First-principles data

According to optB88-vdW//rev-vdW-DF2, SiH3SiH2 adsorbed on Si-terminated IrSi(011) (axes b < a < c) precovered with 4.4 PF3 per nm² (surface cell area 1.57 nm²) (remark: the same calculation in rev-vdW-DF2 missed its lab check on clean surfaces; the surface itself rearranges; a bond is so stretched that an adsorbate may be little more than its pieces) has a formation energy ΔEf with respect to gaseous SiH₄ and H₂ of -0.35 eV.
According to r²SCAN ΔSCF on r²SCAN+rVV10 geometries, an O atom (in C3HCoNO4; bonded to C; accepting an H bond from O; one of 3 alike) of reacted Co(CO)3(NO) (turned into C3HCoNO4 (with H from the slab, on Si)) on Si(100)-(2×1), with one OH and one H on each dimer, and every OH on the same side of the row (coverage 0.85 per nm²) (remark: not checked against measurements; the surface is metastable, as it has a lower form; other products may be lower) has an O 1s BE shift (reference: O attached to C in Co(CO)₃(NO) vapor) of -2.66 eV, an O 1s CLS in the initial-state approximation, relative to O bonded to C in isolated Co(CO)₃(NO) molecules of -0.86 eV and a final-state term of ΔBE(O 1s) vs. gas-phase Co(CO)₃(NO) (reference O bonded to C) of -1.80 eV.
At the PBEsol ΔSCF on r²SCAN+rVV10 geometries level, a Cl atom (bonded to Si; one of 4 alike) of intact adsorbed SiCl4 on AlN(10-10), with one OH on each top Al and one H on each top N (coverage 1.08 per nm²) (remark: its lab check passed, but had no case like this; the surface is metastable, as it has a lower form; at best metastable, as a reacted form is lower) shows a binding energy Eb of the chlorine 2p3/2 level with respect to the vacuum level of the surface without adsorbates (calibrated to one measured line) of 203.17 eV.
According to r²SCAN, an O atom (neighbours Ga at 1.81 Å (which has 4 O), In at 2.07 Å (5 O), In at 2.14 Å (4 O); 4.47 Å from the defect) at an O vacancy holding one H (charge 0; as H on metal; the missing O was bonded to 2 In and 1 Zn; nearest metals In at 2.0 Å, Zn at 2.1 Å, In at 2.6 Å, Ga at 3.2 Å and Ga at 3.3 Å) in amorphous InGaZnO4 (cooled at 270 K/ps) (remark: a learned potential made the glass; it may ionize in a larger cell; this form is never the stable one in HSE06) has a s-orbital spin population in the atom's PAW sphere of 0.007 electrons and a l = 1 projected spin population in the atom's PAW augmentation sphere of 0.032 electrons.
According to ωB97M-V//r²SCAN+rVV10, the reaction N-H* + TaCl5 → N-TaCl4* + HCl (first ligand exchange) on β-Si3N4(0001) with 6.0 NH2 and 6.0 NH per nm² (1.50 nm² cell) (remark: not checked against measurements) has a reactant adsorption energy (negative if bound) of -1.63 eV.
According to GGA-PBEsol, polar orthorhombic Hf₀.₇₅Zr₀.₂₅O₂ (space group 29) with cation-site Mg at 6.25% and compensating O vacancies on 3.12% of the O sublattice (zero stress, single Hf₂₃Zr₇Mg₂O₆₂ SQS, single domain, axis 1 ∥ long axis, axis 3 ∥ P (fluorite reference)) (remark: not checked against measurements) has a piezoelectric coefficient e33 of -0.82 C m⁻², a piezoelectric coefficient e31 of -0.78 C m⁻², a piezoelectric coefficient e32 of -1.06 C m⁻², a piezoelectric coefficient e15 of -0.01 C m⁻² and a piezoelectric coefficient e24 of 0.68 C m⁻².
According to r²SCAN+rVV10, the band of the S-H stretch of weakly hydrogen-bonded SH bonded to three Zn (one mode per cell) at the reacting site after the step S-H* + HfCl4 → S-HfCl3* + HCl on (110) face of zinc-blende ZnS covered with one H₂S per outermost zinc atom, with one in three molecules dissociated into SH and H (cell area 1.2 nm²) (remark: the product may have lower forms) has a vibrational frequency in the harmonic approximation of 2355 cm⁻¹ and a ν̃_harm with H replaced by ²H of 1693 cm⁻¹.
According to r²SCAN ΔSCF on r²SCAN+rVV10 geometries, a surface Hf atom (bonded to 4 O and 3 Cl, and to O of the adsorbate; 1.9 Å below the adsorbate-free surface's top heavy atom) beside intact adsorbed MeOH on chlorinated monoclinic HfO2(-111), with 2.3 terminal Cl and 6.9 bridging Cl per nm² (coverage 0.76 per nm²) (remark: its lab check passed, but had no case like this; less sure for a transition metal in a compound) has a Hf 4f7/2 BE shift from the substrate signal of 0.35 eV, an initial-state contribution to the substrate-referenced hafnium 4f7/2 binding-energy shift of 0.38 eV and a core-hole screening contribution to the Hf 4f7/2 BE shift relative to the substrate signal of -0.03 eV.
At the harmonic transition-state theory on RPBE//rev-vdW-DF2 level, the reaction Ti(N(CH3)2)3(Cp)* → Ti(cyclo[CCHCHCHCH])(N(CH3)2)3* + H* on Si-terminated C54-TiSi2(111) precovered with 8.8 Cl per nm² (1.82 nm² cell) (remark: the surface itself rearranges; counts from the reactant's rearranged layer; the top may be too high, as its layer is in a higher form than the reactant's; may include a further rebuilding of the surface; may be too fast, as any rise to the separated fragments isn't counted) shows a log10 of the probability of reaction per impinging gas molecule at 300 °C, provided the layer does not block it of -37.0.
According to HSE06 on r²SCAN geometries, an O atom (bonded to 4 Zn at 1.95 to 2.06 Å) in amorphous ternary oxide containing indium and zinc in a mole ratio of 1 to 2 (quenched sample no. 4, free of defects) (remark: such values missed their lab check; a learned potential made the glass) has an electric quadrupole coupling constant C_Q of the O-17 nucleus of 2.16 MHz.
According to HSE06, interstitial Cu near the interface of amorphous SiO2 on amorphous InGaZnO4 (0.2 Å into the amorphous InGaZnO4 from interface 2, bonded to 4 O at charge +3, bonded to 2 O at charge +1, Fermi level at the VBM of amorphous InGaZnO4, against fcc Cu) (remark: one site in one model; a hybrid's energy for a metal is a doubtful reference; not checked against measurements) has an E_f (q = +1) of -1.90 eV.
According to r²SCAN, a Ga atom (bonded to 4 O at 1.82 to 1.95 Å) in amorphous In-Ga oxide (In:Ga = 1:1) (defect-free, quenched sample 8) (remark: such values missed their lab check; a learned potential made the glass) has a quadrupole interaction constant C_Q of the ⁷¹Ga nucleus of 14.3 MHz and a quadrupolar asymmetry of 0.77.
According to HSE06 ΔSCF on r²SCAN geometries, a complex of La-site Si and O-site N in hexagonal lanthanum sesquioxide (#164) (charge +2, on the O site with 4 La at 2.37 to 2.45 Å, atom: N with 1 O at 1.54 Å, 1 Si at 1.77 Å and 2 La at 2.61 to 2.66 Å, part of the defect) (remark: such values missed their lab check) has a N 1s XPS chemical shift vs. N on the O site (q = -1) of 3.52 eV.
According to r²SCAN, polar orthorhombic Hf₀.₅Zr₀.₅O₂ (space group 29) with cation-site Sr at 3.12% and compensating O vacancies on 1.56% of the O sublattice ((111)-oriented film at +1% epitaxial strain, biaxial, one Zr₁₆Hf₁₅SrO₆₃ special quasirandom structure, uniform switching in which polar layers become spacers and vice versa) (remark: the same calculation in r2SCAN+rVV10 missed its lab check; real films switch at far lower fields) has an intrinsic coercive field from the maximum slope of the switching path, forward of 10.1 MV/cm and an intrinsic coercive field from max. dE/dP along the path, backward switching of 10.0 MV/cm.
At the r²SCAN on HSE06 geometries level, a complex of O-site N and Ga-site Li in β-gallium sesquioxide (charge +1, spin 1, on the Ga site with 4 O at a mean 1.84 Å and the O site with 3 Ga at a mean 1.91 Å, about C1 symmetry, nucleus: O with 3 Ga at 1.80 to 1.95 Å, 2.67 Å from the atom with the most spin) (remark: in a test radical the isotropic part was over 25% off the all-electron value) shows a ¹⁷O isotropic hyperfine coupling constant of -1.98 MHz and a ¹⁷O anisotropic HFCC A_aniso (A∥ = A_iso + 2A_aniso) of -2.79 MHz.
According to RPBE, FeAl (Pm-3m) (in tension along [110], other stresses relaxed) has a true stress σ at a tensile strain of 1% of 2.64 GPa, a true stress σ at a tensile strain of 2.5% of 6.41 GPa and a true stress σ at a tensile strain of 5% of 12.1 GPa.
According to r²SCAN+rVV10, (Ba, Mo) co-doped monoclinic ZrO₂ (P21/c) with 3.12% Ba and 3.12% Mo on the cation sites (zero stress, one Zr₃₀BaMoO₆₄ special quasirandom structure (SQS)) (remark: not checked against measurements) has an energy relative to the polar orthorhombic Pca2_1 phase of -22.5 meV per formula unit.
According to HSE06 on r²SCAN geometries, a Zn atom (bonded to 4 O at 1.96 to 2.08 Å) (the higher in coupling of 2 such) in amorphous ternary oxide containing indium and zinc in a mole ratio of 1 to 3 (quenched sample no. 5, free of defects) (remark: such values missed their lab check; a learned potential made the glass) has a zinc-67 quadrupolar coupling C_Q of 21.5 MHz.
According to PBEsol on HSE06 geometries, a W interstitial defect in gallium mononitride (GaN) (charge +2, spin 1, about Cs symmetry, nucleus: Ga with 4 N at 1.92 to 1.97 Å, 3.29 Å from the atom with the most spin, mean of 2 alike) has an atomic spin population (Voronoi partitioning) of 0.015 electrons.
At the r²SCAN level, Nb on Re's site at the I2 stacking fault on (0001) in Re (P63/mmc) (remark: not checked against measurements) shows a segregation energy at the site closest to the fault plane (negative = bound) of -0.485 eV.
According to PBEsol on rescaled r²SCAN geometries, a freestanding 0.41-nm-thick (112̄0)-oriented thin film of Al₃Cu₂ (#164) (conduction along [0001] at 300 K, 2 atomic planes thick) (remark: not checked against measurements) has a ballistic conductance per unit width G/W of 3.76 G₀/nm, a Sharvin conductance per unit cross section GSh/A of 0.711 ×10¹⁵ S/m², a ballistic conductance per unit area normalised by its bulk value of 1.24 and a conductivity ratio σ/σ_bulk assuming equal, constant relaxation times of 1.19.
According to HSE06, substitutional Mn in carbon (C) (#227) (M_tot = 2 μ_B at q = +1, M_tot = 1 μ_B at q = 0) (remark: such values missed their lab check) has a 0 K emission peak width (FWHM) for capture of a CBM electron by the +1 charge state of 0.19 eV and a FWHM at 0 K of the luminescence from hole capture by a centre of charge 0 of 0.18 eV.
At the r²SCAN level, an ordered alloy with Cd on 1 of 16 Mo sites in Mo (Im-3m) (neutral Mo15Cd cell of symmetry Pm-3m, in tension along [100], other stresses relaxed) shows a true stress σ at a tensile strain of 12.5% of 23.2 GPa, a true stress σ at a tensile strain of 13.8% of 22.7 GPa and a true stress σ at a tensile strain of 15% of 22.3 GPa.
At the HSE06 level, substitutional N on the O site in amorphous Ga-Zn-O (Ga:Zn = 5:1) (O site originally coordinated by three Ga at 1.84, 1.86 and 2.01 Å, Fermi level at the CBM, relative to ½N₂ and ½O₂) (remark: a learned potential made the glass; not checked against measurements, and a related check on crystals missed; one site in one model; may include the glass's own relaxation) shows an E_f (q = -1) of 3.37 eV.